Relaxed structures from a DFT study of these cases:
- an N dangling bond (backed by three Si) with added F near the interface of Si3N4 on Si(111)
- an N dangling bond (backed by three Si) near the interface of Si3N4 on Si(111)

They can include metastable forms and reference structures, such as a clean host or a free molecule. Learned potentials proposed many of the starting structures, and made any amorphous part.

A periodic cell (FH24N83Si172), relaxed in r2SCAN:
280
Lattice="11.5491 0 0 0 13.3358 0 -0.9832 0.6514 26.3475" pbc="T T T"
Si 1.612 3.394 0.497
Si 7.432 6.513 0.463
Si 11.144 6.685 0.503
Si 3.626 6.934 0.572
Si 11.225 0.312 0.736
Si 5.277 3.603 0.709
Si 1.803 10.188 0.66
Si 5.689 10.214 0.715
Si 3.493 0.193 0.774
Si 9.325 10.243 0.932
Si 9.347 3.385 1.006
Si 7.492 0.187 1.151
Si 1.653 5.694 1.189
Si 11.327 9.011 1.261
Si 7.478 8.861 1.387
Si 5.447 5.765 1.533
Si 3.694 9.104 1.466
Si 1.577 12.399 1.496
Si 5.467 12.411 1.55
Si 3.486 2.388 1.576
Si 7.26 2.48 1.609
Si 9.321 5.665 1.61
Si 11.328 2.413 1.724
Si 9.434 12.425 1.808
Si 1.677 5.694 3.671
Si 11.328 9.018 3.718
Si 7.451 8.986 3.79
Si 3.64 9.058 3.822
Si 3.558 2.392 3.919
Si 7.387 2.422 3.947
Si 9.351 5.714 3.943
Si 5.515 5.75 3.893
Si 1.633 12.399 3.866
Si 5.487 12.414 3.89
Si 11.308 2.384 4.031
Si 9.428 12.393 4.086
Si 1.694 7.909 4.537
Si 3.569 4.623 4.639
Si 9.4 7.954 4.621
Si 3.573 11.276 4.614
Si 7.423 11.251 4.602
Si 5.485 1.29 4.714
Si 7.417 4.627 4.721
Si 11.321 4.632 4.655
Si 5.528 7.958 4.678
Si 11.334 11.211 4.688
Si 1.672 1.258 4.75
Si 9.331 1.307 4.751
Si 1.697 7.911 6.929
Si -0.252 4.61 7.019
Si 3.591 4.602 7.024
Si 9.381 7.943 6.984
Si 5.52 7.958 7.028
Si -0.231 11.271 7.026
Si 3.594 11.278 6.956
Si 7.414 11.278 6.975
Si 1.681 1.271 7.094
Si 5.513 1.289 7.063
Si 9.339 1.283 7.098
Si 7.443 4.617 7.061
Si 1.693 10.145 7.717
Si 9.354 10.176 7.713
Si -0.233 6.829 7.755
Si 3.607 6.812 7.798
Si 7.438 6.843 7.792
Si 5.5 10.187 7.799
Si -0.262 13.512 7.844
Si 3.612 13.47 7.805
Si 1.656 3.511 7.85
Si 5.532 3.512 7.865
Si 9.361 3.497 7.863
Si 7.406 13.488 7.868
Si 1.695 10.178 10.038
Si 9.353 10.177 10.034
Si -0.227 6.816 10.1
Si 7.419 6.828 10.138
Si 3.633 13.46 10.138
Si 1.649 3.515 10.224
Si 9.348 3.472 10.238
Si 3.632 6.785 10.164
Si 5.498 10.188 10.161
Si -0.255 13.546 10.213
Si 5.57 3.507 10.25
Si 7.401 13.48 10.261
Si -0.247 9.075 10.707
Si 3.612 2.356 10.834
Si 3.562 9.023 10.833
Si 7.446 9.064 10.835
Si 9.359 5.733 10.857
Si 1.693 12.392 10.879
Si 9.372 12.363 10.886
Si 1.689 5.753 10.999
Si -0.277 2.438 11.115
Si 5.551 5.722 11.105
Si 5.475 12.358 11.12
Si 7.447 2.343 11.165
Si -0.269 9.078 12.992
Si 3.606 2.347 13.129
Si 3.483 9.047 13.145
Si 9.359 5.788 13.171
Si 7.4 9.078 13.152
Si 9.381 12.34 13.208
Si 1.67 12.449 13.216
Si 1.787 5.803 13.383
Si -0.295 2.563 13.547
Si 5.596 5.733 13.549
Si 7.468 2.296 13.641
Si 5.403 12.312 13.562
Si 9.369 8.03 13.84
Si -0.201 11.247 13.888
Si 1.665 1.363 14.031
Si 5.436 8.089 13.998
Si 7.454 11.239 14.029
Si 3.646 4.478 14.083
Si 1.539 8.059 14.063
Si -0.24 5.024 14.174
Si 3.385 11.122 14.175
Si 9.537 1.062 14.295
Si 5.313 1.209 14.339
Si 7.632 4.647 14.32
H 7.644 11.031 15.498
N 9.694 8.21 15.559
N 5.385 8.702 15.62
N 0.138 11.211 15.63
N 1.946 1.46 15.742
N 3.528 3.886 15.691
H 7.097 2.161 15.797
N -0.529 5.858 15.788
N 1.051 8.424 15.79
N 2.995 10.457 15.817
H 9.423 9.127 15.906
N 9.851 13.583 15.858
N 8.093 4.802 16.013
N 4.771 1.236 16.07
H 6.141 8.363 16.213
Si 3.336 2.25 16.314
Si -0.409 7.606 16.282
Si 1.325 10.102 16.328
H 1.535 0.776 16.384
Si 9.727 4.991 16.592
Si 4.302 9.579 16.623
H -0.3 3.15 16.653
Si -0.584 12.393 16.662
N 7.146 2.265 16.81
N 10.279 3.378 16.843
Si 8.771 13.37 17.2
Si 7.104 3.957 17.26
Si 4.026 4.408 17.277
N 7.046 13.026 17.258
Si 5.94 1.162 17.374
H 8.076 7.865 17.378
N 5.632 4.646 17.5
H 3.229 7.632 17.505
H 3.503 12.436 17.573
H 1.988 5.419 17.678
N 5.221 10.581 17.667
N 9.673 11.917 17.678
N 0.653 13.051 17.728
N 3.662 8.509 17.787
N 3.258 2.885 17.892
N 2.929 5.537 18.041
N 10.793 8.183 17.995
N 0.983 10.391 18.029
Si 6.61 11.522 18.024
N 9.556 5.83 18.08
H 0.314 0.552 18.198
Si 9.203 7.455 18.203
Si 9.645 2.731 18.289
N 9.385 1.055 18.434
N 7.848 10.384 18.531
N 3.213 12.159 18.506
N 8.173 3.633 18.644
Si 1.549 11.928 18.714
H 10.166 5.518 18.831
N 5.129 1.44 19.015
Si 0.056 9.327 19.042
H 0.156 3.53 19.164
Si 4.454 11.166 19.169
Si 9.25 11.224 19.154
Si 4.429 8.387 19.297
N -0.598 2.912 19.436
N 6.134 8.144 19.379
H 7.335 1.071 19.545
Si 3.754 2.556 19.455
N 5.886 12.078 19.472
Si 7.33 9.306 19.693
Si 3.073 5.577 19.754
N 8.403 7.729 19.819
Si 8.698 0.678 19.947
H 1.64 1.694 19.918
N 10.328 10.148 20.022
Si 7.795 4.199 20.18
N 3.716 7.125 20.151
Si 5.583 13.591 20.17
N 4.057 4.157 20.279
N 6.583 5.417 20.282
N 1.176 8.991 20.349
N 4.133 9.823 20.258
N 8.604 12.34 20.331
N 1.502 11.962 20.447
N 2.433 1.975 20.491
N 1.526 6.106 20.549
Si 6.792 7.013 20.469
F 9.534 7.513 20.683
Si 2.201 7.689 20.836
N 9.287 4.544 20.948
Si 10.375 3.174 21.011
N 9.172 1.828 21.156
N 6.78 3.252 21.24
Si 5.5 4.41 21.228
N 7.247 9.939 21.24
N 4.373 12.954 21.265
Si 1.359 10.48 21.375
N 6.562 0.67 21.569
Si 2.768 12.51 21.621
Si 7.774 11.564 21.742
N 0.347 3.916 21.799
Si 10.202 10.059 21.818
Si 0.686 5.576 21.939
Si 7.612 1.969 21.975
Si 3.783 9.653 22.035
N 6.561 7.36 22.145
Si 2.064 1.962 22.206
N 2.747 10.934 22.336
N 2.739 8.268 22.378
Si 9.438 5.05 22.542
N 0.155 10.411 22.525
N -0.802 6.184 22.614
Si 6.644 8.979 22.572
N 9.143 11.175 22.632
Si 5.491 13.144 22.571
N 2.422 13.677 22.767
N 5.185 4.999 22.872
N 9.626 8.723 22.881
N 6.543 11.906 23.013
H 2.672 5.545 23.068
N 5.105 9.556 23.055
N 0.592 1.913 23.195
N 3.329 2.697 23.243
N 8.063 5.513 23.34
N 1.741 5.898 23.291
N 9.944 3.604 23.402
Si 6.466 6.113 23.397
Si 0.092 3.518 23.496
N 7.81 1.901 23.672
Si 10.498 7.478 23.711
Si 1.996 7.56 23.791
Si 8.928 9.964 23.862
Si 3.295 1.078 24.025
Si 4.383 3.858 24.002
N 4.96 13.912 24.013
N 7.299 9.557 24.114
Si 5.949 10.668 24.076
N 0.448 8.212 24.182
Si 0.212 9.955 24.195
Si 6.353 1.532 24.562
Si 9.12 2.666 24.589
Si 0.584 1.704 24.902
N 5.603 2.996 24.867
Si 8.356 5.704 25.023
H 3.952 7.942 24.982
N 10.21 10.242 24.957
H 2.097 11.145 24.991
N 0.63 3.488 25.167
H 6.289 3.671 25.203
N 6.73 6.455 25.162
N 9.684 6.87 25.175
N 2.991 7.68 25.182
H 4.923 12.262 25.215
H 3.296 5.525 25.329
N 1.174 10.839 25.273
H 10.201 11.184 25.332
N 2.164 0.997 25.384
N 10.348 1.464 25.356
N 3.859 4.685 25.396
N 5.043 11.26 25.373
N 8.54 4.033 25.604
H 7.667 13.332 25.601
H 8.141 11.296 25.846
N 7.066 0.768 25.864

A periodic cell (FH24N83Si172), relaxed in HSE06:
280
Lattice="11.5491 0 0 0 13.3358 0 -0.9832 0.6514 26.3475" pbc="T T T"
Si 1.616 3.393 0.498
Si 7.441 6.505 0.463
Si 11.149 6.683 0.501
Si 3.625 6.927 0.572
Si 11.231 0.314 0.73
Si 5.286 3.6 0.707
Si 1.799 10.183 0.654
Si 5.694 10.21 0.712
Si 3.496 0.191 0.772
Si 9.327 10.237 0.933
Si 9.355 3.382 1.001
Si 7.494 0.187 1.151
Si 1.655 5.69 1.197
Si 11.327 9.006 1.258
Si 7.481 8.852 1.388
Si 5.451 5.761 1.531
Si 3.694 9.102 1.459
Si 1.58 12.396 1.491
Si 5.471 12.407 1.549
Si 3.491 2.386 1.572
Si 7.267 2.479 1.607
Si 9.329 5.661 1.608
Si 11.335 2.411 1.721
Si 9.438 12.424 1.801
Si 1.679 5.692 3.674
Si 11.329 9.015 3.714
Si 7.453 8.983 3.789
Si 3.64 9.056 3.817
Si 3.56 2.391 3.916
Si 7.39 2.421 3.945
Si 5.517 5.749 3.892
Si 9.354 5.711 3.941
Si 1.634 12.398 3.863
Si 5.488 12.411 3.889
Si 11.31 2.382 4.029
Si 9.431 12.392 4.081
Si 1.696 7.907 4.537
Si 3.571 4.621 4.639
Si 9.403 7.952 4.62
Si 7.425 11.249 4.597
Si 3.574 11.274 4.612
Si 1.674 1.257 4.747
Si 5.487 1.288 4.711
Si 9.333 1.305 4.748
Si 7.419 4.625 4.72
Si 11.323 4.63 4.656
Si 5.528 7.957 4.676
Si 11.336 11.208 4.686
Si 1.697 7.911 6.928
Si -0.252 4.608 7.02
Si 3.591 4.6 7.023
Si 9.382 7.942 6.982
Si 5.519 7.957 7.026
Si -0.231 11.27 7.024
Si 3.593 11.277 6.955
Si 7.414 11.276 6.971
Si 1.681 1.271 7.091
Si 5.514 1.288 7.06
Si 9.339 1.281 7.095
Si 7.444 4.615 7.061
Si 1.692 10.144 7.717
Si 9.354 10.175 7.711
Si -0.232 6.827 7.755
Si 3.606 6.811 7.797
Si 7.438 6.842 7.788
Si 5.499 10.186 7.797
Si -0.261 13.511 7.842
Si 3.611 13.47 7.803
Si 1.657 3.51 7.852
Si 5.532 3.51 7.865
Si 9.361 3.495 7.863
Si 7.407 13.485 7.865
Si 1.691 10.179 10.039
Si 9.351 10.177 10.033
Si -0.229 6.815 10.101
Si 7.416 6.828 10.134
Si 3.63 13.462 10.136
Si 1.647 3.515 10.227
Si 5.569 3.506 10.249
Si 9.347 3.47 10.238
Si 3.629 6.784 10.163
Si 5.495 10.188 10.159
Si -0.255 13.547 10.211
Si 7.399 13.477 10.257
Si -0.251 9.075 10.708
Si 3.611 2.357 10.838
Si 3.558 9.022 10.832
Si 7.444 9.063 10.833
Si 9.356 5.732 10.854
Si 1.691 12.392 10.88
Si 9.372 12.364 10.883
Si 1.687 5.753 11.001
Si -0.278 2.436 11.119
Si 5.549 5.722 11.102
Si 5.47 12.359 11.116
Si 7.446 2.34 11.161
Si -0.277 9.078 12.994
Si 3.608 2.354 13.136
Si 3.474 9.046 13.144
Si 7.396 9.079 13.15
Si 9.354 5.785 13.168
Si 9.379 12.342 13.205
Si 1.666 12.451 13.218
Si 1.782 5.803 13.385
Si 5.595 5.736 13.543
Si 7.467 2.291 13.634
Si -0.295 2.563 13.554
Si 5.394 12.317 13.553
Si 9.363 8.026 13.843
Si -0.205 11.249 13.891
Si 1.671 1.366 14.037
Si 5.431 8.093 13.996
Si 7.446 11.245 14.014
Si 3.647 4.483 14.088
Si 1.529 8.059 14.064
Si -0.247 5.023 14.174
Si 3.379 11.119 14.174
Si 9.534 1.059 14.3
Si 5.317 1.213 14.343
Si 7.628 4.638 14.313
H 7.634 11.05 15.484
N 9.68 8.197 15.563
N 5.379 8.708 15.615
N 0.133 11.212 15.63
N 1.964 1.459 15.743
N 3.54 3.891 15.694
H 7.114 2.145 15.808
N -0.538 5.856 15.783
N 1.038 8.425 15.784
N 2.99 10.452 15.813
H 9.417 9.117 15.903
N 9.84 13.577 15.861
N 8.092 4.782 16.001
N 4.786 1.244 16.071
H 6.138 8.376 16.203
Si 3.351 2.254 16.311
Si -0.418 7.602 16.28
Si 1.317 10.101 16.324
H 1.541 0.791 16.39
Si 9.717 4.991 16.589
Si 4.298 9.58 16.623
H -0.292 3.172 16.672
Si -0.592 12.39 16.667
N 7.164 2.251 16.818
N 10.288 3.389 16.861
Si 8.765 13.374 17.208
Si 7.115 3.946 17.259
Si 4.04 4.404 17.284
N 7.043 13.025 17.271
Si 5.946 1.162 17.381
H 8.059 7.918 17.384
N 5.645 4.628 17.501
H 3.24 7.628 17.512
H 3.499 12.424 17.573
H 2.01 5.428 17.68
N 5.218 10.58 17.674
N 9.665 11.921 17.683
N 0.647 13.047 17.729
N 3.667 8.509 17.787
N 3.272 2.887 17.892
N 2.947 5.537 18.046
N 10.788 8.188 17.991
N 0.976 10.39 18.024
Si 6.607 11.522 18.035
N 9.528 5.85 18.06
H 0.297 0.536 18.209
Si 9.19 7.478 18.186
Si 9.649 2.732 18.3
N 9.388 1.055 18.442
N 7.845 10.386 18.535
N 3.208 12.15 18.504
N 8.183 3.638 18.645
Si 1.544 11.923 18.712
H 10.092 5.519 18.834
N 5.131 1.439 19.018
Si 0.051 9.331 19.039
H 0.142 3.541 19.179
Si 4.448 11.164 19.173
Si 9.243 11.228 19.159
Si 4.431 8.395 19.299
N -0.598 2.908 19.449
N 6.133 8.144 19.383
H 7.329 1.087 19.542
Si 3.766 2.564 19.456
N 5.88 12.073 19.479
Si 7.33 9.302 19.692
Si 3.083 5.582 19.758
N 8.41 7.733 19.823
Si 8.688 0.681 19.949
H 1.641 1.746 19.925
N 10.326 10.152 20.021
Si 7.8 4.194 20.183
N 3.714 7.135 20.153
Si 5.58 13.589 20.171
N 4.068 4.165 20.28
N 6.594 5.417 20.291
N 1.172 8.992 20.344
N 4.126 9.823 20.261
N 8.595 12.342 20.334
N 1.503 11.959 20.445
N 2.445 1.989 20.496
Si 6.794 7.015 20.472
N 1.537 6.108 20.554
F 9.509 7.543 20.673
Si 2.201 7.695 20.836
N 9.29 4.545 20.948
Si 10.371 3.173 21.022
N 9.168 1.829 21.158
N 6.782 3.251 21.237
Si 5.509 4.413 21.232
N 7.249 9.935 21.238
N 4.372 12.956 21.265
Si 1.357 10.477 21.371
N 6.564 0.669 21.566
Si 2.765 12.512 21.617
Si 7.768 11.559 21.738
N 0.342 3.921 21.801
Si 10.2 10.06 21.816
Si 0.685 5.579 21.938
Si 7.612 1.97 21.976
Si 3.776 9.656 22.032
N 6.566 7.359 22.148
Si 2.078 1.97 22.21
N 2.742 10.937 22.332
N 2.725 8.277 22.379
Si 9.446 5.049 22.542
N 0.151 10.411 22.523
N -0.802 6.186 22.614
Si 6.642 8.98 22.567
N 9.139 11.173 22.628
Si 5.49 13.146 22.568
N 2.431 13.685 22.764
N 5.201 4.992 22.879
N 9.629 8.726 22.88
N 5.102 9.556 23.048
N 6.538 11.903 23.003
H 2.663 5.543 23.081
N 0.609 1.925 23.197
N 3.34 2.699 23.253
N 8.075 5.514 23.343
N 1.733 5.9 23.291
N 9.947 3.595 23.393
Si 6.479 6.11 23.399
Si 0.096 3.524 23.496
N 7.811 1.901 23.673
Si 10.494 7.477 23.712
Si 1.986 7.56 23.79
Si 8.922 9.964 23.855
Si 3.301 1.083 24.026
Si 4.4 3.856 24.009
N 4.965 13.909 24.012
N 7.294 9.559 24.105
Si 5.946 10.666 24.068
N 0.44 8.212 24.181
Si 0.194 9.95 24.191
Si 6.358 1.527 24.564
Si 9.127 2.664 24.588
Si 0.596 1.718 24.904
N 5.605 2.985 24.884
Si 8.366 5.701 25.025
H 3.927 7.972 24.979
N 10.196 10.234 24.959
H 2.067 11.157 24.977
N 0.63 3.496 25.167
H 6.29 3.656 25.225
N 6.744 6.454 25.163
N 9.69 6.867 25.178
N 2.983 7.666 25.181
H 4.93 12.256 25.213
H 3.364 5.56 25.327
N 1.156 10.833 25.271
H 10.19 11.171 25.34
N 2.169 1.002 25.385
N 10.359 1.471 25.354
N 3.884 4.694 25.398
N 5.052 11.256 25.373
N 8.551 4.031 25.602
H 7.666 13.324 25.609
H 8.141 11.281 25.845
N 7.07 0.763 25.866

A periodic cell (FH25N83Si172, charge -1), relaxed in r2SCAN:
281
Lattice="11.5491 0 0 0 13.3358 0 -0.9832 0.6514 26.3475" pbc="T T T"
Si 1.621 3.386 0.5
Si 7.442 6.496 0.464
Si 11.153 6.684 0.458
Si 3.624 6.934 0.554
Si 1.815 10.184 0.627
Si 11.225 0.308 0.715
Si 5.278 3.601 0.691
Si 3.503 0.182 0.756
Si 5.781 10.178 0.829
Si 9.34 10.224 0.934
Si 9.355 3.387 1.003
Si 7.494 0.202 1.131
Si 1.655 5.691 1.175
Si 11.343 9.002 1.243
Si 3.713 9.104 1.448
Si 5.447 5.761 1.519
Si 7.538 8.807 1.467
Si 1.582 12.394 1.472
Si 3.499 2.376 1.571
Si 7.262 2.489 1.611
Si 9.341 5.661 1.599
Si 5.479 12.408 1.565
Si 11.331 2.402 1.716
Si 9.431 12.419 1.781
Si 1.684 5.696 3.661
Si 11.347 9.016 3.71
Si 7.486 8.97 3.843
Si 3.65 9.056 3.808
Si 1.644 12.397 3.847
Si 3.571 2.391 3.914
Si 7.398 2.428 3.946
Si 9.368 5.719 3.934
Si 5.524 5.753 3.883
Si 5.5 12.424 3.899
Si 11.316 2.382 4.023
Si 9.436 12.396 4.064
Si 1.709 7.909 4.538
Si 3.578 4.624 4.63
Si 9.435 7.947 4.648
Si 3.584 11.276 4.605
Si 7.437 11.252 4.606
Si 1.682 1.256 4.74
Si 5.498 1.298 4.722
Si 9.34 1.306 4.747
Si 7.429 4.633 4.715
Si 11.331 4.63 4.65
Si 5.535 7.956 4.683
Si 11.344 11.215 4.674
Si 1.706 7.91 6.932
Si 3.6 11.277 6.949
Si -0.244 4.609 7.016
Si 3.597 4.604 7.018
Si 9.401 7.938 7.002
Si 5.523 7.955 7.033
Si -0.223 11.273 7.015
Si 7.424 11.281 6.977
Si 1.688 1.271 7.086
Si 5.521 1.294 7.066
Si 9.346 1.284 7.094
Si 7.451 4.621 7.056
Si 1.699 10.146 7.715
Si 9.364 10.177 7.713
Si 1.663 3.51 7.848
Si -0.218 6.822 7.77
Si 3.612 6.809 7.807
Si 7.447 6.844 7.796
Si 5.505 10.188 7.797
Si -0.255 13.513 7.84
Si 3.619 13.47 7.8
Si 5.539 3.518 7.867
Si 9.367 3.5 7.864
Si 7.413 13.491 7.871
Si 1.697 10.179 10.037
Si 9.358 10.179 10.033
Si -0.221 6.813 10.113
Si 7.424 6.829 10.142
Si 3.638 13.461 10.132
Si 1.652 3.516 10.225
Si 9.351 3.476 10.24
Si 3.633 6.783 10.175
Si 5.501 10.189 10.16
Si -0.25 13.55 10.21
Si 5.574 3.513 10.252
Si 7.404 13.485 10.263
Si -0.245 9.075 10.71
Si 3.616 2.357 10.832
Si 3.563 9.023 10.837
Si 7.45 9.066 10.835
Si 9.362 5.736 10.873
Si 1.698 12.394 10.875
Si 9.376 12.366 10.882
Si 1.69 5.751 11.017
Si -0.275 2.44 11.12
Si 5.556 5.726 11.115
Si 5.478 12.359 11.118
Si 7.45 2.349 11.171
Si -0.276 9.083 12.994
Si 3.607 2.349 13.126
Si 3.475 9.046 13.149
Si 9.355 5.804 13.19
Si 7.397 9.084 13.152
Si 9.38 12.348 13.201
Si 1.672 12.455 13.21
Si 1.775 5.804 13.403
Si 7.468 2.307 13.649
Si -0.299 2.571 13.555
Si 5.598 5.739 13.56
Si 5.402 12.315 13.558
Si 9.363 8.05 13.862
Si -0.201 11.256 13.877
Si 1.664 1.369 14.029
Si 5.434 8.097 14.005
Si 7.454 11.247 14.023
Si 3.645 4.481 14.082
Si 1.525 8.062 14.073
Si -0.255 5.036 14.207
Si 3.384 11.123 14.172
Si 9.531 1.068 14.294
Si 5.312 1.208 14.342
Si 7.636 4.66 14.347
H 7.647 11.038 15.49
N 9.672 8.224 15.577
N 5.389 8.716 15.621
N 0.141 11.224 15.613
N 1.95 1.459 15.736
N 3.534 3.878 15.681
H 7.055 2.166 15.793
N -0.548 5.871 15.819
N 1.027 8.432 15.79
N 2.991 10.456 15.807
N 9.84 13.584 15.847
N 8.092 4.814 16.04
H 9.348 9.107 15.962
N 4.772 1.225 16.066
H 6.145 8.381 16.215
Si 3.343 2.243 16.31
Si -0.435 7.617 16.307
Si 1.32 10.109 16.316
H 1.526 0.785 16.381
Si 9.719 5.005 16.646
Si 4.297 9.582 16.631
Si -0.591 12.398 16.649
H -0.303 3.172 16.677
N 7.13 2.263 16.804
N 10.269 3.381 16.845
N 7.039 13.014 17.248
Si 8.758 13.357 17.191
Si 7.093 3.951 17.267
Si 4.023 4.404 17.27
Si 5.936 1.149 17.387
N 5.626 4.652 17.494
H 3.225 7.628 17.5
H 8.178 7.835 17.524
H 3.504 12.413 17.563
H 1.976 5.404 17.663
N 5.207 10.583 17.673
N 9.667 11.905 17.654
N 0.644 13.068 17.705
N 3.654 8.507 17.782
N 3.271 2.88 17.882
N 2.917 5.531 18.021
N 10.824 8.153 18.026
N 0.974 10.407 18.008
Si 6.603 11.51 18.031
H 0.289 0.556 18.186
N 9.585 5.8 18.168
Si 9.632 2.714 18.285
N 9.369 1.042 18.422
Si 9.265 7.424 18.403
N 7.843 10.362 18.52
N 3.204 12.16 18.499
N 8.158 3.614 18.643
Si 1.539 11.946 18.699
H 10.091 5.365 18.932
N 5.131 1.429 19.018
Si 0.07 9.332 19.018
Si 9.237 11.215 19.133
H 0.189 3.434 19.166
Si 4.449 11.178 19.194
Si 4.434 8.385 19.294
Si 3.766 2.559 19.45
N -0.62 2.891 19.433
N 6.127 8.12 19.363
N 5.887 12.083 19.463
H 7.326 1.082 19.562
Si 3.066 5.575 19.734
Si 7.331 9.272 19.687
Si 8.684 0.668 19.942
H 1.781 1.44 19.964
N 8.473 7.781 19.992
N 10.333 10.142 19.99
N 3.701 7.121 20.127
Si 7.774 4.173 20.182
Si 5.562 13.578 20.205
N 4.053 4.167 20.265
N 6.6 5.422 20.294
N 1.167 8.984 20.32
N 4.126 9.813 20.255
N 8.604 12.332 20.306
N 1.447 11.997 20.422
N 2.444 2.011 20.481
N 1.514 6.103 20.52
Si 6.823 7.024 20.471
Si 2.195 7.684 20.813
H 9.078 7.876 20.815
N 9.269 4.515 20.939
Si 10.362 3.148 21.008
N 9.149 1.814 21.157
N 6.743 3.231 21.223
Si 5.492 4.422 21.223
N 7.19 9.96 21.217
N 4.343 12.916 21.225
Si 1.301 10.488 21.311
N 6.519 0.62 21.604
Si 2.749 12.495 21.631
Si 7.751 11.584 21.735
N 0.334 3.91 21.779
Si 10.187 10.076 21.772
Si 0.655 5.571 21.89
Si 7.561 1.93 21.962
Si 3.745 9.648 22.031
N 6.527 7.379 22.139
Si 2.068 1.997 22.199
N 2.655 10.886 22.257
N 2.729 8.231 22.361
Si 9.422 5.046 22.52
N 10.703 6.215 22.504
N 0.124 10.406 22.49
Si 6.585 9.005 22.556
N 9.136 11.158 22.59
Si 5.38 13.036 22.659
N 2.442 13.721 22.745
N 9.588 8.682 22.754
N 5.171 5.029 22.859
N 6.613 11.919 23.029
H 2.59 5.476 23.094
N 5.057 9.563 23.075
N 0.59 1.932 23.189
N 3.291 2.771 23.248
N 8.049 5.52 23.317
N 1.672 5.877 23.281
N 9.966 3.65 23.422
Si 6.454 6.14 23.378
Si 0.111 3.542 23.494
Si 10.479 7.478 23.64
F 4.28 11.957 23.557
N 7.816 1.973 23.653
Si 1.97 7.544 23.762
Si 8.886 9.921 23.786
N 5.016 0.802 23.962
Si 3.328 1.129 24.009
Si 4.374 3.908 24.001
N 0.422 8.207 24.128
N 7.271 9.544 24.081
Si 5.913 10.713 24.069
Si 0.191 9.947 24.152
Si 6.366 1.666 24.555
Si 9.127 2.692 24.579
Si 0.596 1.715 24.892
N 5.637 3.136 24.904
H 3.913 7.946 24.946
N 10.174 10.164 24.896
H 2.024 11.226 24.917
Si 8.355 5.711 24.997
N 9.687 6.875 25.127
N 0.644 3.493 25.172
H 6.3 3.843 25.21
N 6.731 6.456 25.157
N 2.956 7.678 25.16
N 1.144 10.838 25.235
N 10.355 1.479 25.345
H 10.134 11.101 25.282
N 2.179 1.008 25.371
N 3.813 4.711 25.399
H 3.17 5.49 25.355
H 5.009 12.182 25.392
H 7.586 13.372 25.541
N 8.552 4.056 25.605
N 5.343 11.242 25.585
N 7.082 0.861 25.851
H 8.152 11.244 25.851
